According to a mean-field microkinetic model on optB88-vdW//rev-vdW-DF2 (worse than guessing on published processes), thermal atomic layer deposition of MoSi2 from MoBr4 followed by Si2H6 on the Mo/Si-terminated (110) surface of tetragonal MoSi2 (doses: 10 Pa for 2 s then 100 Pa for 10 s, with 5 s purges) (remark: this model missed its lab check; growth from the precursor alone may be false; no growth of MoSi2; that may be false, as this functional puts deposition too far uphill) has a net per-cycle Mo growth at 100 °C of 0.00 atoms/nm², a net per-cycle Si growth at 100 °C of 0.00 atoms/nm², a net per-cycle Mo growth at 200 °C of 0.00 atoms/nm² and a net per-cycle Si growth at 200 °C of 0.00 atoms/nm².

At the level of a mean-field microkinetic model on optB88-vdW//rev-vdW-DF2 (worse than guessing on published processes), thermal ALD of Mo on Mo(321) from MoH2Cp2, then O3, then H2 (doses: 10 Pa for 2 s then 100 Pa for 10 s then 100 Pa for 10 s, with 5 s purges) (remark: this model missed its lab check; every site acts as a step edge in the model; the precursor already loosens a ligand as it lands; the model has no sink for the precursor's carbon, so any that stays limits growth; saturation is unsure, as dense layers rebuild the surface; self-limited growth, with solid MoO2 favoured) shows a net per-cycle Mo growth at 100 °C of 0.38 atoms/nm².

According to a mean-field microkinetic model on rev-vdW-DF2 (worse than guessing on published processes), thermal ALD of Mo5Si3 on Si-terminated Mo5Si3(110) using Mo(N(CH3)2)4 followed by SiH2I2 (doses: 10 Pa for 2 s then 100 Pa for 10 s, with 5 s purges) (remark: this model missed its lab check; growth from the precursor alone may be false; the model has no sink for the precursor's carbon, so any that stays limits growth; some by-products' volatility is assumed; by-products leave only because the model's crowding weakens their binding; self-limited growth, off the film's composition, with solid C favoured; the precursor alone deposits more if its residues can form a compound) has a net per-cycle Mo growth at 400 °C of 1.1 atoms/nm² and a net per-cycle Si growth at 400 °C of 2.3 atoms/nm².